DFT results

a-InGaZnO4 (6.9 OH/nm²), O atom (in BClHO; bonded to H and B; donating an H bond to O) of the adsorbed product of the step O-BCl2* + H2O → O-BCl(OH)* + HCl (earlier: BCl3 binds at O-H and loses Cl as HCl), coverage 0.86 × 10¹⁴ cm⁻²
functional: r²SCAN+rVV10
remark: one small patch, and a learned potential made the glass; the surface is metastable, as it has a lower form; the product may have lower forms
bond length d(O-H): 0.99 Å
bond length d(O-B): 1.36 Å
length of the hydrogen bond donated to oxygen, measured between H and the acceptor: 1.76 Å
vertical distance above the highest heavy atom of the adsorbate-free surface: -0.5 Å

SiH3CH3* → SiH2CH3* + H* on Ru/Si-terminated CsCl-type RuSi(110) with 13.4 O/nm² preadsorbed, supercell area of 0.97 nm²
functional: rev-vdW-DF2
remark: this method missed its lab check on clean surfaces' barriers; the surface itself rearranges; the layer rearranges into a lower form than its reference; it may split as it lands; the layer has a lower arrangement that the search missed; counts from the reactant's rearranged layer; the top may be too high, as its layer is in a higher form than the reactant's; may include a further rebuilding of the surface; the barrier may be too low, as DFT didn't follow the whole path
intrinsic activation energy of the surface step, from the adsorbed reactant: 1.40 eV